Simulation summary

* initially clean Ru(0001) surface with O at a coverage of 1.3 × 10¹⁴ cm⁻², recoil ejection of RuO from the surface, 10.3 eV outward recoil normal to the surface applied to all of RuO including shared ligands, one trajectory, 9 Ru-Ru and 2 O-Ru bonds to the surface, Ru 1.09 Å below the highest atom, A = 0.76 nm², T = 0 K, fragment tracked as kicked atoms plus retained ligands, lost pieces excluded: r2SCAN molecular dynamics magnetic moment within the departing fragment's atomic spheres at 14.13 fs 0.00 μ_B, magnetic moment within the departing fragment's atomic spheres at 28.37 fs 2.02 μ_B, magnetic moment within the departing fragment's atomic spheres at 44.06 fs 2.71 μ_B, magnetic moment within the departing fragment's atomic spheres at 64.56 fs 3.00 μ_B, magnetic moment within the departing fragment's atomic spheres at 88.56 fs 3.02 μ_B, magnetic moment within the departing fragment's atomic spheres at 115.56 fs 3.39 μ_B